Computed values

4H-SnS2, freestanding sheet, 1 ML | HSE06@PBE | electron affinity 4.94 eV [lab value: SnS2 (P-3m1): electron affinity = 4.2 eV]
BiSbSeTe2 (space group R3m), sheet, 1 layer | DFT-HSE06 (remark: doubtful) | electron affinity 4.21 eV
sinoite (Si2N2O), (010) face, film thickness 5.5 Å | PBE0@PBE | electron affinity 2.93 eV
TaVO5 (space group P21/m), (010) surface, 7.4 Å film | DFT-PBEsol | electron affinity 4.97 eV
2H-GaP(10-10) slab, film thickness 13.3 Å | DFT-PBEsol | electron affinity 3.96 eV [lab value: GaP (F-43m): electron affinity = 3.7 eV]
GeS, freestanding sheet | HSE03 | electron affinity 3.02 eV
ZnS, thin film exposing the (10-10) face, approximately 13 Å thick | HSE06@PBE | electron affinity 3.54 eV
Bi4Te5S, sheet | DFT-PBEsol (remark: doubtful) | electron affinity 4.42 eV
alpha-CsCl(110) slab (space group Pm-3m), film thickness 14.4 Å | HSE06@PBE | electron affinity 0.77 eV
hexagonal ZnTe(10-10) slab (space group P6422), film thickness 9.9 Å | DFT-PBE | electron affinity 3.79 eV [lab value: ZnTe (F-43m): electron affinity = 3.5 eV (300 K)]
AgHF2 (space group R-3m), (11-20) surface, 7.4 Å film | DFT-PBE | electron affinity 4.07 eV
rhombohedral Y2Ni2BiSb(11-20) slab (space group R3m), film thickness 4.5 Å | DFT (LDA) | electron affinity 2.97 eV
molybdomenite (PbSeO3), freestanding sheet, N = 2 layers | r2SCAN+rVV10 | electron affinity 2.29 eV
tetragonal Sr2ScVO6(100) slab (space group I4/m), film thickness 11.1 Å | DFT-PBEsol | electron affinity 4.41 eV
tetragonal Ge(001) slab (space group P43212), H-terminated 5.3 Å slab | DFT-PBE | electron affinity 3.44 eV
rhombohedral Mg3ZnO4(11-20) slab (space group R-3m), film thickness 6.0 Å | DFT-HSE06 | electron affinity 2.87 eV
Sc4S3Se3, sheet | RPBE | electron affinity 4.88 eV
GeSb2Te4 (space group R3m), sheet, 2 layers | r2SCAN+rVV10 (remark: doubtful) | electron affinity 5.11 eV
rock-salt LaAs (space group Fm-3m), (001) surface, 12.2 Å film | DFT-r2SCAN | electron affinity 3.70 eV
Cd2AsCl (space group P3m1), (11-20) surface, 9.0 Å film | DFT (LDA) | electron affinity 4.74 eV
Cs2HfCl6 (space group Fm-3m), (111) surface, 17.8 Å film | DFT-PBE | electron affinity 2.55 eV
CdCl2 (space group R-3m), sheet, 1 layer | PBEsol+D3(BJ) | electron affinity 4.05 eV
rhombohedral MgZnO2(10-10) slab (space group R-3m), film thickness 3.5 Å | DFT-PBE | electron affinity 4.05 eV
MgZr2O5 (space group Cmcm), (001) surface, 15.6 Å film | DFT-PBE | electron affinity 1.48 eV